Computed values

crystal; symmetry; case; method; remark; result
α-Al2O3; R-3c; Au on Al's site, charge +2, no free-carrier scattering, 1e20 defects/cm³; PBEsol (partly with r2SCAN force constants) + T-matrix and Boltzmann transport; "the same calculation in r2SCAN missed its lab check on dopants that give free carriers; the defect's scattering is probably a little low; may not be converged in the phonon mesh"; "κL (⊥ c, 300 K) 23.2 W m⁻¹ K⁻¹; lattice thermal conductivity along the c axis at 300 K 23.5 W m⁻¹ K⁻¹"
the gas-phase reaction Ru(EtCp)(dmpd) + NH3 → Ru(dmpd)(NH2) + EtCpH; -; dmpd: 2,4-dimethylpentadienyl; PBE0-D3(BJ); "not checked against measurements; the saddle lies below the separated products; the barrier from the reactants' complex may be much higher"; "one-step activation enthalpy at 298 K relative to the separated reactants 172.0 kJ mol⁻¹; activation entropy at 298 K and 1 bar for a single step, relative to separated reactants -159 J/(mol K)"
amorphous MoO3 with 4.1 OH per nm² (a model of molybdenum's native oxide); -; reaction O-H* + Ru(EtCp)(NC4H4) → O-Ru(NC4H4)* + EtCpH (Ru(EtCp)(NC4H4) = (ethylcyclopentadienyl)(pyrrolyl)ruthenium), 1.46 nm² cell; r2SCAN+rVV10; one patch of a glass that a learned potential made; length of the new Ru-O bond in the product 1.97 angstrom
(0001) surface of β-Si3N4 terminated by NH2 (6.0 nm⁻²) and NH (6.0 nm⁻²); -; "etch step (*N)2ZrF2 + HCl(g) → (*N)ZrClF2 + *NH (HCl breaking the Zr-N back bond; once the site has reacted with 1 HF; Zr in place of the reacting Si atom; the site also has a dative bond to *NH; the site also has a dative bond to *NH2), A_cell = 1.50 nm²"; HSE06-D3(BJ)//r2SCAN+rVV10; -; "theoretical initial thin-slab band gap including surface states 4.49 eV; slab valence band maximum (VBM) including surface states, relative to vacuum, before reaction -5.35 eV; position of the slab's lowest empty level prior to reaction, with the vacuum level set to zero -0.86 eV"
clean W(110) surface; -; "reaction Hf(OtBu)4 → Hf(OtBu)3* + OtBu* (Hf(OtBu)4 = tetrakis(tert-butoxo)hafnium) at a full inhibitor layer of butanal (bound by butanal → C4H7O* + ½ H2; 4.0 per nm²), in-plane cell area 1.48 nm²"; rev-vdW-DF2//r2SCAN+rVV10; "not checked against measurements; from a constrained structure, not a true saddle"; "ETS − E(separated reactants) 5.10 eV; surface reaction barrier starting from the adsorbed state 5.70 eV; shift of the transition-state energy by the inhibitor, inhibited less uninhibited surface, each at its best site 7.34 eV"
step Al(C2H5)* + H* ⟶ C2H6* + Al* on the mixed Al/Rh-terminated RhAl(110) slab; -; -; RPBE//rev-vdW-DF2; this method puts whole depositions too far uphill; ΔE of reaction with adsorbates at infinite separation 0.69 eV
H_i point defect near the interface of a-Al2O3 on a-InGa3Zn2O8; -; site in a-Al2O3 at 2.6 Å from interface no. 1, bound to 1 O in the +1 state and to 1 Al in the -1 state; TASK; "one site in one model; shallow levels aren't counted"; only stable charge state within the gap of amorphous InGa3Zn2O8 1 e
a 3-atom Zn cluster on monolayer WSe2; -; lowest flat-lying form; r2SCAN+rVV10; -; "shortest Zn-Zn bond length in the cluster 2.65 angstrom; d_min to surface Se 3.13 angstrom; net Bader charge of the cluster 0.18 e; cluster net spin magnetic moment from Hirshfeld analysis 0.0 μ_B; energy to detach the cluster from the support with its shape held frozen (positive if bound) 0.84 eV"
rearranged, initially bare monoclinic HfO2(001) surface in which 2.8 O atoms per nm² have each been replaced by 2 Cl; -; removal of one surface atom as HfCl4(g), 1.05 nm² slab cell; RPBE//r2SCAN+rVV10; "not checked against measurements; a rebuilt layer, which a real surface needn't reach; an upper bound"; ΔE_rem (minimum over sites found, any ligands supplied by the surface) 1.96 eV
splitting of CH2CC* into co-products CH2* and C2* on the (111) face of copper; -; -; harmonic transition-state theory on r2SCAN+rVV10//rev-vdW-DF2; the same calculation in rev-vdW-DF2 missed its lab check on barriers; "log10(k1/s⁻¹), forward step, T = 200 °C -7.7; log10(k1/s⁻¹), forward step, T = 300 °C -4.1; log10(k1/s⁻¹), forward step, T = 400 °C -1.6; lg(k_rev/s⁻¹) at 300 °C, site-normalised, unit coverages 5.6"
amorphous SiO2 with one OH group to six Si (modelled as Si36O75H6); -; reaction Si-O + H2 → Si-H + H-O of one molecule with one Si-O bond, at one 1.61 Å bond picked as typical, with the attacked Si bonded to 4 O, and the leaving O to 2 Si at an angle of 157° to the bond; r2SCAN+rVV10; "this method missed its lab check on reaction energies; the glass is a bond-switching model"; overall reaction energy from the free gas molecule and guest-free glass to the product (negative if downhill) 1.29 eV
second transition state in the aqueous cleavage of the Si-N bond of SiF3-N(SiH3)2 (a cluster model of silicon nitride) by water (helped by ethylenediamine); -; "3 further explicit waters, etchant at 1 mol/L, associative path; at this point: 2 H transfers"; ωB97M-V/SMD//B3LYP-D4; -; "Wiberg bond order (WBO) of the silicon–nitrogen bond to the leaving group 0.74; IAO atomic charge at the Si centre 1.96 e; IAO-derived partial atomic charge on the N being displaced -1.34 e"
Al on W's site in amorphous W50Si20N30; -; mean over sites; DFT-r2SCAN; "not checked against measurements; a learned potential made the glass; other atoms move most in some hops; sites were chosen for an easy hop of the host's atom"; hopping barrier to a neighbouring vacant W site 0.85 eV
amorphous CaMgSi2O6; -; reaction Si-O + H2O → Si-OH + H-O of one molecule with one Si-O bond, at one 1.61 Å bond picked for a low transition state, with the attacked Si bonded to 4 O, and the leaving O to 1 Si and 3 Ca at angles of 94°, 105° and 136° to the bond; PBE0-D3(BJ) on r2SCAN+rVV10 geometries; a learned potential made the glass; "theoretical gamma-point energy gap of the simulation cell before exposure to the molecule 6.69 eV; theoretical supercell band gap at Γ with the unreacted molecule nearby 6.69 eV"
clean Si(001)-2×1; -; band of the antisymmetric P-H stretch of PH2 bonded to Ge (one mode per cell) at the reacting site after the step PH3(g) → PH2* + H* (at the two atoms of one dimer (bare Ge and bare Ge)), 2.4 nm² cell; DFT-PBEsol; the product may have lower forms; harm. freq. 2278 cm-1
reaction SnCl(g) + e⁻ → Sn⁺(g) + Cl⁻(g) + e⁻; -; -; ωB97M-V//ωB97X-D3(BJ); not checked against measurements; thermodynamic threshold energy at 0 K 7.34 eV